Computed values

Task: estimate the B2GP-PLYP-D3(BJ)//ωB97X-D3(BJ) result for gaseous InFBr2 (name: dibromofluoroindium) (remark: not checked against measurements).
Answer: vertical ionization energy 11.17 eV, adiabatic ionization energy 10.60 eV, vertical electron affinity 1.30 eV, adiabatic electron affinity 2.42 eV and anion vertical detachment energy 3.39 eV

Task: estimate the rev-vdW-DF2 with spin-orbit coupling result for the AbA BaB AbA configuration of a MoS2/WS2/MoS2 heterostack (bottom → top) (registry given bottom first, anions in caps, strained to a shared lattice constant a) (remark: not checked against measurements).
Answer: calculated band gap 1.04 eV

Task: estimate the RPBE//rev-vdW-DF2 result for CHNH adsorbed on the Si-terminated C54 TiSi2(111) surface (remark: the same calculation in rev-vdW-DF2 missed its lab check).
Answer: formation energy (against CH4(g), NH3(g) and H2(g)) 1.79 eV

Q: What does r2SCAN+rVV10//rev-vdW-DF2 give for solid Ga(C6H14PSe2)3 (C6H14PSe2 has SMILES CC(C)P(=[Se])([Se-])C(C)C) (crystalline molecular solid, P21/c symmetry, primitive-cell Z = 4) (remark: the same calculation in rev-vdW-DF2 missed its lab check on differences between like compounds; the molecule's bonding changes as it leaves the crystal)?
A: The static sublimation energy (no vibrations) is 207.0 kJ/mol and the sublimation enthalpy at 298 K (estimated as the static energy minus 2RT) is 202.0 kJ/mol.